Computed values

Task: estimate the HSE06 (partly with r²SCAN force constants) + T-matrix result for a substitutional Bi impurity at the C site in 4H-SiC in P63mc, hexagonal (4H polytype, hexagonal (h) C site, charge +1) (remark: not checked against measurements; the defect's scattering is probably a little low; a weak resonance can come from the cell's size; from a small supercell, whose images affect the defect strongly).
Answer: frequency of resonant phonon scattering 3.1 THz

Task: estimate the PBEsol (partly with r²SCAN force constants) + T-matrix result for a Mo substitutional in diamond cubic Si (neutral, 2 unpaired electrons) (remark: not checked against measurements; leaves out scattering by the defect's spin or reorientation; from a small supercell, whose images affect the defect strongly).
Answer: frequency of resonant phonon scattering 2.1 THz